Computed values

| crystal | system | functional | remark | result |
|---|---|---|---|---|
| Si-Si bond cleavage in Si(SiH3)F2-SiH3 (a cluster model of silicon) by OH⁻ in aqueous solution | no additional explicit waters, 1 M etchant, associative pathway | ωB97M-V/C-PCM//B3LYP-D4 | this method missed its lab check; with so few waters the barrier may be far off | maximum Gibbs energy rise from the reactants or any minimum to a later transition state at 25 °C 31.2 kJ/mol; log10(k_Eyring/s⁻¹) per bond at 25 °C with 1 mol/L etchant 7.3 |
| breaking of the In-O bond by aqueous F⁻ in indium silicate modeled as the cluster In(OH)2(H2O)-OSi(OH)3 | plus 3 explicit H2O, etchant conc. 1 M, route beginning with attachment of the incoming group to the metal | ωB97M-V/C-PCM//B3LYP-D4 | this method missed its lab check; the metal has fewer neighbors than in many solids, so may react far more easily than its film; the metal may hold too few waters; ωB97M-V's barriers on metals are below measured ones; forms with a further bridge, which can be much lower, were left out | maximum Gibbs energy rise from the reactants or any minimum to a later transition state at 25 °C 25.1 kJ/mol; log10(k_Eyring/s⁻¹) per bond at 25 °C with 1 mol/L etchant 8.4 |
| rupture of the B-O bond in the BSG cluster model B(OH)F-OSi(OH)3 by HF with H3PO4 (aq) | 3 additional explicit waters, 1 M preassociated etchant, second alternative path, associative mechanism | LC-ωPBE-D3(BJ)/SMD//B3LYP-D4 | this method missed its lab check | maximum Gibbs energy rise from the reactants or any minimum to a later transition state at 25 °C 57.9 kJ/mol |
| Si(GeH3)2F-GeH3 + HO2⁻ reaction in aqueous solution (Si–Ge bond oxidation, SiGe cluster model) | reactants plus 3 explicit H2O, etchant conc. 1 M, multistep oxidative route | ωB97M-V/C-PCM//B3LYP-D4 | this method missed its lab check; another of the molecules may react from a side branch more easily; ωB97M-V's barriers for Ge and SiGe are far above those from measured etch rates | maximum Gibbs energy rise from the reactants or any minimum to a later transition state at 25 °C 30.4 kJ/mol; log10(k_Eyring/s⁻¹) per bond at 25 °C with 1 mol/L etchant 7.5 |
| Si-Si oxidation step for Si in NH3/H2O2/H2O solution (cluster model: SiH(OH)2-SiH3) | stepwise oxidation mechanism, with 3 additional explicit waters, etchant as a preformed complex at 1 M | DLPNO-CCSD(T)/CBS//B3LYP-D4 plus ωB97M-V/SMD solvation | this method missed its lab check | maximum Gibbs energy rise from the reactants or any minimum to a later transition state at 25 °C 49.3 kJ/mol; log10 of the pseudo-first-order Eyring rate constant per bond in s⁻¹ at 25 °C and 1 mol/L preassociated etchant 4.1 |
| aqueous cleavage of the Zn-O bond of Zn(OH)(H2O)2-OZn(OH)(H2O)2 (a cluster model of an oxide of In, Ga, Zn or Sn, such as IGZO or ITO) by acetic acid | plus 3 explicit H2O, etchant conc. 1 M, route beginning with attachment of the incoming group to the metal | ωB97M-V/SMD//B3LYP-D4 | this method missed its lab check; the metal has fewer neighbors than in many solids, so may react far more easily than its film; the metal may hold too few waters; ωB97M-V's barriers on metals are below measured ones; forms with a further bridge, which can be much lower, were left out | maximum Gibbs energy rise from the reactants or any minimum to a later transition state at 25 °C 35.8 kJ/mol; log10(k_Eyring/s⁻¹) per bond at 25 °C with 1 mol/L etchant 6.5 |
| Ge–Si bond cleavage in Ge(SiH3)(OH)F-SiH3 (a cluster model of SiGe) by HF in aqueous solution | 3 additional explicit water molecules, 1 M etchant, associative mechanism | PBE0-D3(BJ)/SMD//B3LYP-D4 | this method missed its lab check; ωB97M-V's barriers for Ge and SiGe are far above those from measured etch rates | maximum Gibbs energy rise from the reactants or any minimum to a later transition state at 25 °C 155.3 kJ/mol; log10(k_Eyring/s⁻¹) per bond at 25 °C with 1 mol/L etchant -14.4 |
| Ge wet-etch step modeled by Ge-Ge cleavage of the Ge(GeH3)(OH)2-GeH3 cluster with HF in water | 1 further explicit water, etchant at 1 mol/L, an alternative to the lowest path found, direct path with no adduct | LC-ωPBE-D3(BJ)/SMD//B3LYP-D4 | this method missed its lab check; ωB97M-V's barriers for Ge and SiGe are far above those from measured etch rates | maximum Gibbs energy rise from the reactants or any minimum to a later transition state at 25 °C 199.6 kJ/mol |
| aqueous oxidation of the Ge-Ge bond of Ge(OGeH3)2(GeH3)-GeH3 (a cluster model of germanium under its native oxide) by H2O2 | reactants plus 3 explicit H2O, etchant conc. 1 M, multistep oxidative route | r2SCAN-D4/SMD//B3LYP-D4 | this method missed its lab check; ωB97M-V's barriers for Ge and SiGe are far above those from measured etch rates | maximum Gibbs energy rise from the reactants or any minimum to a later transition state at 25 °C 88.2 kJ/mol; log10(k_Eyring/s⁻¹) per bond at 25 °C with 1 mol/L etchant -2.7 |
| Si–Si cleavage step in silicon wet etching by aqueous HF2⁻ with NH4⁺ (cluster model SiHF2-SiH3) | 1 M pre-complexed etchant, +3 explicit H2O, associative route | LC-ωPBE-D3(BJ)/SMD//B3LYP-D4 | this method missed its lab check | maximum Gibbs energy rise from the reactants or any minimum to a later transition state at 25 °C 81.1 kJ/mol; log10 of the pseudo-first-order Eyring rate constant per bond in s⁻¹ at 25 °C and 1 mol/L preassociated etchant -1.4 |
| splitting of the Si–Si bond of the Si model cluster SiH3-SiH3 on reaction with the HF2⁻ anion under aqueous conditions | 4 additional explicit water molecules, 1 M etchant, associative mechanism | r2SCAN-D4/SMD//B3LYP-D4 | this method missed its lab check | maximum Gibbs energy rise from the reactants or any minimum to a later transition state at 25 °C 94.1 kJ/mol; log10(k_Eyring/s⁻¹) per bond at 25 °C with 1 mol/L etchant -3.7 |
| the aqueous oxidation of the Ge-Ge bond of Ge(GeH3)2(OH)-GeH3 (a cluster model of germanium) by H2O2 | 3 further explicit waters, etchant at 1 mol/L, an alternative to the lowest path found, multistep oxidation | r2SCAN-D4/SMD//B3LYP-D4 | this method missed its lab check; ωB97M-V's barriers for Ge and SiGe are far above those from measured etch rates | maximum Gibbs energy rise from the reactants or any minimum to a later transition state at 25 °C 137.8 kJ/mol |
| the aqueous cleavage of the Si-O bond of Si(OH)3-OSO2OH (a cluster model of SiO2 in sulfuric acid) by OH⁻ with N(CH3)4⁺ | 3 further explicit waters, etchant at 1 mol/L, its parts already together, an alternative to the lowest path found, associative path | r2SCAN-D4/SMD//B3LYP-D4 | this method missed its lab check | maximum Gibbs energy rise from the reactants or any minimum to a later transition state at 25 °C 43.9 kJ/mol |
| acidic Si–O hydrolysis (cluster: Si(OH)3-OSi(OH)2F, model for: SiO2, etchant: aq. H3O⁺) | 3 additional explicit H₂O, etchant at 1 mol L⁻¹, alternative pathway (associative) rather than the lowest found | LC-ωPBE-D3(BJ)/SMD//B3LYP-D4 | this method missed its lab check; probably too high, as the hydronium must stay beside the bond | maximum Gibbs energy rise from the reactants or any minimum to a later transition state at 25 °C 105.0 kJ/mol |
| the aqueous cleavage of the Ge-O bond of Ge(OH)3-OGe(OH)3 (a cluster model of GeO2) by water | 6 further explicit waters, in pure water, an alternative to the lowest path found, associative path | ωB97M-V/C-PCM//B3LYP-D4 | this method missed its lab check | maximum Gibbs energy rise from the reactants or any minimum to a later transition state at 25 °C 46.9 kJ/mol |
| the aqueous cleavage of the Si-N bond of Si(NH2)2(OH)-N(SiH3)2 (a cluster model of silicon nitride) by OH⁻ with N(CH3)4⁺ | 3 further explicit waters, etchant at 1 mol/L, its parts already together, an alternative to the lowest path found, associative path | r2SCAN-D4/SMD//B3LYP-D4 | this method missed its lab check; ωB97M-V's Si-N barriers are far below those from measured etch rates | maximum Gibbs energy rise from the reactants or any minimum to a later transition state at 25 °C 63.7 kJ/mol |
| the aqueous oxidation of the Si-C bond of Si(OH)F2-CH2SiH3 (a cluster model of SiC or SiCO) by H2O2 | 3 further explicit waters, etchant at 1 mol/L, multistep oxidation | ωB97M-V/C-PCM//B3LYP-D4 | this method missed its lab check; probably too high, as this functional overestimates saddles with a long O-O bond | maximum Gibbs energy rise from the reactants or any minimum to a later transition state at 25 °C 134.2 kJ/mol; log10(k_Eyring/s⁻¹) per bond at 25 °C with 1 mol/L etchant -10.7 |
| aqueous-phase reaction of HF and H3O⁺ with the Si cluster model SiH(SiH3)(OH)-SiH3 that breaks the Si–Si bond | explicit solvation by 3 extra waters, 1 molar etchant in preassociated form, associative channel, distinct from the lowest channel identified | r2SCAN-D4/SMD//B3LYP-D4 | this method missed its lab check | maximum Gibbs energy rise from the reactants or any minimum to a later transition state at 25 °C 113.2 kJ/mol |
| wet-chemical oxidation of the Si-C bond in a SiOCH low-k dielectric (Si(OSiH3)(OH)2-CH3 cluster) by aqueous H2O2 | reactants plus 3 explicit H2O, etchant conc. 1 M, multistep oxidative route | PBE0-D3(BJ)/SMD//B3LYP-D4 | this method missed its lab check | maximum Gibbs energy rise from the reactants or any minimum to a later transition state at 25 °C 155.0 kJ/mol; log10(k_Eyring/s⁻¹) per bond at 25 °C with 1 mol/L etchant -14.4 |
| aqueous cleavage of the Si-H bond of SiH(CH3)2-H (a cluster model of hydrogen-rich SiC or SiCO) by F⁻ | 3 additional explicit water molecules, 1 M etchant, associative mechanism | PBE0-D3(BJ)/SMD//B3LYP-D4 | this method missed its lab check | maximum Gibbs energy rise from the reactants or any minimum to a later transition state at 25 °C 98.8 kJ/mol; log10(k_Eyring/s⁻¹) per bond at 25 °C with 1 mol/L etchant -4.5 |
| Si–O bond cleavage in SiF3-OSiH3 (a cluster model of SiO2) by H3PO4 in aqueous solution | +1 explicit H₂O, etchant 1 mol/L, alternative associative pathway (not the lowest-barrier one found) | LC-ωPBE-D3(BJ)/SMD//B3LYP-D4 | this method missed its lab check | maximum Gibbs energy rise from the reactants or any minimum to a later transition state at 25 °C 56.7 kJ/mol |
| the aqueous cleavage of the Si-Ge bond of SiH(OH)2-GeH3 (a cluster model of SiGe) by acid hydrolysis with H3O⁺ | 3 further explicit waters, etchant at 1 mol/L, an alternative to the lowest path found, associative path | r2SCAN-D4/SMD//B3LYP-D4 | this method missed its lab check; a structure keeps a stray imaginary mode; probably too high, as the hydronium must stay beside the bond; ωB97M-V's barriers for Ge and SiGe are far above those from measured etch rates | maximum Gibbs energy rise from the reactants or any minimum to a later transition state at 25 °C 123.7 kJ/mol |
| the aqueous cleavage of the Si-C bond of SiF3-CH2SiH3 (a cluster model of SiC or SiCO) by two HF | 3 further explicit waters, etchant at 1 mol/L, its parts already together, associative path | r2SCAN-D4/SMD//B3LYP-D4 | this method missed its lab check | maximum Gibbs energy rise from the reactants or any minimum to a later transition state at 25 °C 123.5 kJ/mol; log10 of the pseudo-first-order Eyring rate constant per bond in s⁻¹ at 25 °C and 1 mol/L preassociated etchant -8.8 |
| aqueous H2O2/HF oxidation of the Si-H bond, with Si(SiH3)3-H as a cluster model of silicon | one-step oxidation mechanism, with 3 additional explicit waters, etchant as a preformed complex at 1 M | LC-ωPBE-D3(BJ)/SMD//B3LYP-D4 | this method missed its lab check | maximum Gibbs energy rise from the reactants or any minimum to a later transition state at 25 °C 164.2 kJ/mol; log10 of the pseudo-first-order Eyring rate constant per bond in s⁻¹ at 25 °C and 1 mol/L preassociated etchant -16.0 |
| rupture of the Si–O bond of the HSQ model compound SiH(OSiH3)2–OSiH3 by the HF2⁻ anion in aqueous media | explicit solvation by 3 further H2O, 1 mol/L etchant, second pathway other than the lowest identified, proceeding associatively | r2SCAN-D4/SMD//B3LYP-D4 | this method missed its lab check; rough, as a constrained structure stands in for a saddle | maximum Gibbs energy rise from the reactants or any minimum to a later transition state at 25 °C 53.7 kJ/mol |
| In–O bond cleavage in In(OH)2(H2O)-OIn(OH)2(H2O) (a cluster model of In2O3) by H3PO4 in aqueous solution | plus 3 explicit H2O, etchant conc. 1 M, route beginning with attachment of the incoming group to the metal | ωB97M-V/SMD//B3LYP-D4 | this method missed its lab check; the metal has fewer neighbors than in many solids, so may react far more easily than its film; the metal may hold too few waters; ωB97M-V's barriers on metals are below measured ones; forms with a further bridge, which can be much lower, were left out | maximum Gibbs energy rise from the reactants or any minimum to a later transition state at 25 °C 46.1 kJ/mol; log10(k_Eyring/s⁻¹) per bond at 25 °C with 1 mol/L etchant 4.7 |
| Si-O bond breaking by H2F3⁻ in the water-solvated Si(OSiH3)(CH3)2-OSiH3 cluster model of a low-permittivity organosilicate | 3 additional explicit H₂O, etchant at 1 mol L⁻¹, alternative pathway (associative) rather than the lowest found | ωB97M-V/C-PCM//B3LYP-D4 | this method missed its lab check | maximum Gibbs energy rise from the reactants or any minimum to a later transition state at 25 °C 82.9 kJ/mol |
| Si–O bond cleavage in SiF3-OSi(OH)3 (a cluster model of SiO2) by HF2⁻ in aqueous solution | 2 additional explicit water molecules, 1 M etchant, associative mechanism | ωB97M-V/C-PCM//B3LYP-D4 | this method missed its lab check | maximum Gibbs energy rise from the reactants or any minimum to a later transition state at 25 °C 34.1 kJ/mol; log10(k_Eyring/s⁻¹) per bond at 25 °C with 1 mol/L etchant 6.8 |
| the aqueous oxidation of the Ge-H bond of Ge(GeH3)3-H (a cluster model of germanium) by H2O2 with HF | 3 further explicit waters, etchant at 1 mol/L, its parts already together, one-step oxidation | ωB97M-V/SMD//B3LYP-D4 | this method missed its lab check; B3LYP-D4 and ωB97M-V disagree, so the saddle may be misplaced; probably too high, as this functional overestimates saddles with a long O-O bond; ωB97M-V's barriers for Ge and SiGe are far above those from measured etch rates | maximum Gibbs energy rise from the reactants or any minimum to a later transition state at 25 °C 139.7 kJ/mol; log10 of the pseudo-first-order Eyring rate constant per bond in s⁻¹ at 25 °C and 1 mol/L preassociated etchant -11.7 |
| the aqueous cleavage of the Al-P bond of Al(OH)2(H2O)-PH2 (a cluster model of AlP) by HCl | 3 further explicit waters, etchant at 1 mol/L, its parts already together, a path on which the metal first binds the new group | ωB97M-V/C-PCM//B3LYP-D4 | this method missed its lab check; the metal has fewer neighbors than in many solids, so may react far more easily than its film; the metal may hold too few waters; ωB97M-V's barriers on metals are below measured ones | maximum Gibbs energy rise from the reactants or any minimum to a later transition state at 25 °C 43.9 kJ/mol; log10 of the pseudo-first-order Eyring rate constant per bond in s⁻¹ at 25 °C and 1 mol/L preassociated etchant 5.1 |
| the aqueous oxidation of the Si-Sb bond of Si(OH)3-SbH2 (a cluster model of antimony-doped silicon) by peracetic acid | 3 further explicit waters, etchant at 1 mol/L, a third alternative to the lowest path found, multistep oxidation | ωB97M-V/SMD//B3LYP-D4 | this method missed its lab check; rough, as a constrained structure stands in for a saddle | maximum Gibbs energy rise from the reactants or any minimum to a later transition state at 25 °C 92.8 kJ/mol |
| acidic Si–O hydrolysis (cluster: SiH(GeH3)2-OH, model for: SiGe, etchant: aq. H3O⁺) | 3 additional explicit water molecules, 1 M etchant, associative mechanism | LC-ωPBE-D3(BJ)/SMD//B3LYP-D4 | this method missed its lab check; probably too high, as the hydronium must stay beside the bond | maximum Gibbs energy rise from the reactants or any minimum to a later transition state at 25 °C 54.5 kJ/mol; log10(k_Eyring/s⁻¹) per bond at 25 °C with 1 mol/L etchant 3.2 |